First-principles data

We ran DFT (r2SCAN) on a film, in (001) orientation, of WNb$_{2}$ (ca. 10 Å thick, outermost niobium exchanged for tantalum) and found that its density of electronic states g(E) within roughly 0.2 eV on either side of the Fermi level is 0.866 states/eV per atom.
We ran HSE06+D3(BJ) on a freestanding sheet of AgGeSeS$_{2}$ in C2/m (1-layer slab) and found that its calculated band-gap energy is 0.00 eV.
When the (11$\bar{2}$0) surface of Zn$_{2}$Cd$_{2}$KAs$_{3}$ in R$\bar{3}$m (film thickness 6.3 Å) is calculated with hybrid DFT (HSE06), the surface energy per unit area is 0.47 J/m².
When the (110) surface of Ti3Cu2 in I4/mmm (8.7 Å film) is calculated with DFT (PBEsol), the surface energy per unit area is 1.89 J/m².
We ran DFT (r2SCAN) on In2Se in P-3m1 and found that its density of electronic states g(E) within roughly 0.2 eV on either side of the Fermi level is 0.285 states/eV per atom and its average electron speed at the Fermi level is 8.406 10⁵ m/s.
We ran DFT (r2SCAN) on a sheet of Zr4TaS10 in C2/m (2 layers) and found that its density of electronic states g(E) within roughly 0.2 eV on either side of the Fermi level is 0.276 states/eV per atom.
When a neutral Au vacancy in LiLa2AuO2Se2 in P-4m2 (32-atom cell, from the pure elements) is calculated with DFT (r2SCAN), the formation energy is 0.16 eV.
We ran hybrid DFT (HSE06) on a film, in (111) orientation, of MoW (ca. 7 Å thick, outermost tungsten exchanged for ruthenium) and found that its density of electronic states g(E) within roughly 0.2 eV on either side of the Fermi level is 0.818 states/eV per atom.
When the (001) surface of AlMo$_{5}$Nb$_{6}$ in Immm (film thickness 20.3 Å) is calculated with optB88-vdW, the density of electronic states g(E) within roughly 0.2 eV on either side of the Fermi level is 0.807 states/eV per atom.
We ran DFT (PBEsol) on a Ni-for-Co substitution (6-fold site) in Co$_{5}$Y in P6/mmm (3.33% Ni doping) and found that its cell length a is 4.828 Å, its unit-cell edge length c is 3.893 Å, its ⟨d⟩ from the doped site to its 6 NNs is 2.398 Å and its relative variation of the volume per atom is -0.007 %.
When a neutral Ti vacancy (15-fold site) in Ti3AlO in Cmcm (30-atom cell) is calculated with DFT (r2SCAN), the density of electronic states g(E) within roughly 0.4 eV on either side of the Fermi level is 0.595 states/eV per atom.
When a neutral Rb antisite on the Cs site in HgRbCsTe in F$\bar{4}$3m (32-atom supercell, referenced to the pure elements) is calculated with DFT (r2SCAN), the formation energy is 0.03 eV.